Relaxed structures from a DFT study of the etch step (*N)2(*NH)SiBr + HCl(g) → (*N)2(*NH)SiCl + HBr(g) (HCl replacing Br) on β-Si3N4(0001) with 6.0 NH2 and 6.0 NH per nm²

They can include metastable forms, forms that only their symmetry keeps from distorting, and reference structures, such as a clean host or a free molecule. Many lattices were held, and may come from another functional. Learned potentials proposed many of the starting structures, and made any amorphous part.

A slab (1 Br, 1 Cl, 44 H, 68 N and 45 Si atoms), relaxed in r2SCAN+rVV10 with the first 60 atoms held:
159
Lattice="13.1581 0 0 -6.5791 11.3953 0 0 0 25" pbc="T T F"
H 10.907 0.976 6
H 6.859 1.361 6
H 1.971 1.461 6
H 4.328 4.775 6
H 0.28 5.159 6
H 8.55 5.26 6
H -2.251 8.573 6
H 6.859 8.958 6
H 1.971 9.058 6
H 4.546 1.866 6.36
H -0.657 2.727 6.36
H 9.269 3.005 6.359
H -2.033 5.664 6.36
H 5.922 6.525 6.36
H 2.689 6.803 6.359
H 4.546 9.463 6.36
H -0.657 10.323 6.36
H -3.89 10.602 6.359
N 8.772 0 7.197
Si 10.487 0.212 7.197
Si 7.731 1.379 7.197
Si 1.52 2.207 7.197
N -0.203 2.392 7.197
N 4.609 2.426 7.197
N 8.752 2.779 7.197
N 2.193 3.798 7.197
Si 3.908 4.011 7.197
Si 1.152 5.177 7.197
Si 8.099 6.006 7.197
N -1.97 6.225 7.197
N 6.376 6.191 7.197
N 2.173 6.577 7.197
N -4.386 7.597 7.197
Si -2.672 7.809 7.197
Si 7.731 8.975 7.197
Si 1.52 9.804 7.197
N -0.203 9.989 7.197
N 4.609 10.023 7.197
N -4.406 10.375 7.197
N 4.386 0 8.649
N 10.985 1.02 8.649
N 1.97 1.372 8.649
N 6.783 1.406 8.649
Si 5.059 1.591 8.649
Si -1.152 2.42 8.649
Si 9.251 3.586 8.649
N -2.193 3.799 8.649
N 4.406 4.818 8.649
N 0.203 5.205 8.649
N 8.549 5.171 8.649
Si -1.52 5.389 8.649
Si 5.427 6.218 8.649
Si 2.672 7.384 8.649
N 4.386 7.597 8.649
N -2.173 8.617 8.649
N 1.97 8.969 8.649
N 6.782 9.003 8.649
Si 5.059 9.188 8.649
Si -1.152 10.017 8.649
Si -3.908 11.183 8.649
N 8.772 -0.001 10.129
Si 10.492 0.198 10.101
Si 7.74 1.389 10.102
Si 1.508 2.212 10.095
N -0.218 2.386 10.098
N 4.614 2.413 10.096
N 8.76 2.792 10.094
N 2.191 3.8 10.128
Si 3.914 4.001 10.1
Si 1.157 5.193 10.102
Si 8.086 6.007 10.102
N -1.963 6.211 10.094
N 6.361 6.189 10.093
N 2.18 6.592 10.095
N -4.385 7.598 10.129
Si -2.665 7.797 10.103
Si 7.737 8.985 10.102
Si 1.505 9.805 10.102
N -0.219 9.989 10.094
N 4.618 10.01 10.094
N -4.404 10.394 10.093
N 4.388 0.001 11.647
N 10.987 1 11.556
N 1.963 1.379 11.562
N 6.797 1.416 11.555
Si 5.08 1.585 11.553
Si -1.174 2.404 11.552
Si 9.243 3.603 11.556
N -2.194 3.798 11.648
N 4.408 4.806 11.551
N 0.213 5.219 11.554
N 8.532 5.176 11.554
Si -1.508 5.388 11.558
Si 5.417 6.21 11.555
Si 2.667 7.404 11.556
N 4.385 7.597 11.645
N -2.168 8.599 11.555
N 1.951 8.975 11.555
N 6.793 9.008 11.551
Si 5.076 9.184 11.556
Si -1.163 10.002 11.557
Si -3.907 11.187 11.557
N -0.164 2.418 12.94
N 4.566 2.465 12.927
N 8.748 2.728 12.936
N 6.421 6.217 12.936
N -2.015 6.255 12.938
N 2.168 6.532 12.939
N -0.157 10.013 12.936
N 4.564 10.051 12.934
N -4.414 10.315 12.919
Si 10.475 0.225 13.024
Si 7.723 1.364 13.022
Si 1.518 2.263 12.963
Si 3.906 4.039 13.018
Si 1.135 5.179 13.02
Si 8.116 6.007 13.02
Si -2.685 7.829 13.023
Si 7.719 8.958 13.018
Si 1.537 9.805 13.021
N 8.77 0 13.18
N 2.196 3.813 13.15
N 8.77 7.596 13.178
H 9.501 2.692 13.625
H -0.506 3.086 13.634
H -2.431 5.624 13.624
H 2.92 6.487 13.629
H 6.084 6.897 13.619
H 4.171 9.417 13.63
H -0.516 10.667 13.632
H 4.387 1.85 13.714
H -3.729 10.351 13.67
N 10.913 1.128 14.428
N 6.731 1.304 14.436
N 4.324 4.938 14.423
N 0.148 5.068 14.426
N 8.678 5.175 14.426
N -2.242 8.722 14.431
N 6.718 8.883 14.424
N 2.098 8.978 14.428
H 11.896 1.288 14.607
H 8.357 4.226 14.567
H 5.305 5.152 14.553
H -0.525 5.801 14.601
H 1.784 8.029 14.579
H -1.261 8.903 14.591
H 6.09 9.662 14.573
H 6.186 2.118 14.686
Br 1.965 1.266 15.009
H 10.435 0.844 15.273
H 7.199 0.943 15.257
H 3.917 4.595 15.284
H 0.624 4.778 15.269
H 8.614 5.713 15.28
H -2.71 8.435 15.281
H 7.232 8.677 15.272
H 2.074 9.519 15.282
H 3.687 2.141 16.315
Cl 4.626 2.568 17.113

A slab (1 Br, 1 Cl, 44 H, 68 N and 45 Si atoms), relaxed in r2SCAN+rVV10 with the first 60 atoms held:
159
Lattice="13.1581 0 0 -6.5791 11.3953 0 0 0 25" pbc="T T F"
H 10.907 0.976 6
H 6.859 1.361 6
H 1.971 1.461 6
H 4.328 4.775 6
H 0.28 5.159 6
H 8.55 5.26 6
H -2.251 8.573 6
H 6.859 8.958 6
H 1.971 9.058 6
H 4.546 1.866 6.36
H -0.657 2.727 6.36
H 9.269 3.005 6.359
H -2.033 5.664 6.36
H 5.922 6.525 6.36
H 2.689 6.803 6.359
H 4.546 9.463 6.36
H -0.657 10.323 6.36
H -3.89 10.602 6.359
N 8.772 0 7.197
Si 10.487 0.212 7.197
Si 7.731 1.379 7.197
Si 1.52 2.207 7.197
N -0.203 2.392 7.197
N 4.609 2.426 7.197
N 8.752 2.779 7.197
N 2.193 3.798 7.197
Si 3.908 4.011 7.197
Si 1.152 5.177 7.197
Si 8.099 6.006 7.197
N -1.97 6.225 7.197
N 6.376 6.191 7.197
N 2.173 6.577 7.197
N -4.386 7.597 7.197
Si -2.672 7.809 7.197
Si 7.731 8.975 7.197
Si 1.52 9.804 7.197
N -0.203 9.989 7.197
N 4.609 10.023 7.197
N -4.406 10.375 7.197
N 4.386 0 8.649
N 10.985 1.02 8.649
N 1.97 1.372 8.649
N 6.783 1.406 8.649
Si 5.059 1.591 8.649
Si -1.152 2.42 8.649
Si 9.251 3.586 8.649
N -2.193 3.799 8.649
N 4.406 4.818 8.649
N 0.203 5.205 8.649
N 8.549 5.171 8.649
Si -1.52 5.389 8.649
Si 5.427 6.218 8.649
Si 2.672 7.384 8.649
N 4.386 7.597 8.649
N -2.173 8.617 8.649
N 1.97 8.969 8.649
N 6.782 9.003 8.649
Si 5.059 9.188 8.649
Si -1.152 10.017 8.649
Si -3.908 11.183 8.649
N 8.773 0 10.127
Si 10.493 0.198 10.102
Si 7.74 1.389 10.101
Si 1.507 2.212 10.095
N -0.218 2.386 10.099
N 4.614 2.413 10.095
N 8.76 2.792 10.094
N 2.191 3.799 10.128
Si 3.913 4.001 10.1
Si 1.157 5.193 10.102
Si 8.085 6.007 10.102
N -1.964 6.21 10.093
N 6.36 6.188 10.094
N 2.181 6.591 10.095
N -4.385 7.597 10.128
Si -2.665 7.797 10.102
Si 7.736 8.985 10.102
Si 1.505 9.805 10.102
N -0.219 9.989 10.094
N 4.618 10.01 10.094
N -4.404 10.393 10.093
N 4.387 0 11.646
N 10.989 0.998 11.558
N 1.961 1.377 11.562
N 6.796 1.415 11.553
Si 5.079 1.584 11.551
Si -1.174 2.403 11.555
Si 9.243 3.603 11.556
N -2.193 3.797 11.648
N 4.407 4.805 11.553
N 0.213 5.221 11.554
N 8.529 5.174 11.555
Si -1.508 5.388 11.557
Si 5.417 6.209 11.557
Si 2.668 7.404 11.555
N 4.386 7.597 11.646
N -2.169 8.599 11.554
N 1.952 8.975 11.555
N 6.792 9.007 11.551
Si 5.076 9.184 11.556
Si -1.163 10.001 11.556
Si -3.908 11.185 11.556
N -0.164 2.418 12.947
N 4.567 2.464 12.925
N 8.75 2.725 12.935
N 6.417 6.21 12.942
N -2.019 6.255 12.935
N 2.169 6.533 12.937
N -0.158 10.012 12.936
N 4.563 10.051 12.935
N -4.411 10.312 12.918
Si 10.474 0.224 13.026
Si 7.724 1.362 13.017
Si 1.518 2.262 12.963
Si 3.904 4.035 13.018
Si 1.134 5.182 13.021
Si 8.114 6.005 13.022
Si -2.688 7.828 13.022
Si 7.717 8.958 13.019
Si 1.536 9.803 13.022
N 2.193 3.814 13.147
N 8.767 7.594 13.178
N 2.189 11.393 13.181
H 9.508 2.678 13.618
H -0.5 3.103 13.628
H -2.437 5.622 13.62
H 2.915 6.498 13.633
H 6.08 6.891 13.625
H 4.174 9.416 13.633
H -0.516 10.665 13.633
H 4.364 1.848 13.705
H -3.719 10.338 13.664
N 10.904 1.133 14.424
N 6.729 1.308 14.434
N 4.318 4.912 14.439
N 0.143 5.076 14.418
N 8.684 5.175 14.424
N -2.244 8.721 14.429
N 6.718 8.886 14.425
N 2.093 8.976 14.43
H 11.877 1.337 14.601
H 6.171 2.125 14.643
H 8.385 4.22 14.568
H 5.291 5.136 14.597
H -0.55 5.79 14.587
H 1.769 8.032 14.588
H -1.262 8.899 14.586
H 6.096 9.669 14.577
Br 2.051 1.274 14.992
H 10.429 0.877 15.28
H 7.222 1 15.262
H 3.859 4.594 15.284
H 0.572 4.75 15.273
H 8.65 5.71 15.281
H -2.705 8.427 15.28
H 7.233 8.677 15.272
H 2.072 9.523 15.281
H 0.484 2.249 16.395
Cl -0.404 2.757 17.204
